m-phase HfO$_{2}$ (P21/c) with a cerium content of 9.38% of all cations, zero stress, one Hf$_{29}$Ce$_{3}$O$_{64}$ special quasirandom structure (SQS) by GGA-PBEsol -> minimum pseudocubic lattice parameter 5.146 angstrom, length of the middle pseudocubic axis 5.204 angstrom, longest edge of the pseudocubic cell 5.314 angstrom
arsenopyrite-type cobalt diantimonide, r2SCAN-relaxed structure, b < a < c by HSE06 + Boltzmann transport with a constant relaxation time (remark: the same calculation in r2SCAN missed its lab check on Hall coefficients for a constant mean free path; a component's sign depends on the scattering that is assumed) -> directional mean of the ordinary Hall coefficient for ω$_{cτ}$ ≪ 1 at 295 K (R$_{H}$ < 0 for electrons) 71.5 ×10⁻¹⁰ m³/C
gaseous O3, name: ozone by B2GP-PLYP-D3(BJ)//ωB97X-D3(BJ) (remark: not checked against measurements) -> vertical EA 2.46 eV, VDE (anion) 2.81 eV
*SiHCl$_{2}$ → *SiCl$_{2}$ + *H on Mo$_{5}$Si$_{3}$(110) (Si-terminated) by RPBE//rev-vdW-DF2 -> forward barrier E$_{a}$,fwd, referenced to the adsorbed reactant 0.75 eV